Calculations on (H3O)Cl·H2O in Cm (nonmagnetic calculation) with optB86b-vdW yield an E_form of -0.97 eV atom⁻¹.
With DFT-PBEsol, we obtain for Au3Se2Tl in C2/m an E_form of -0.10 eV atom⁻¹.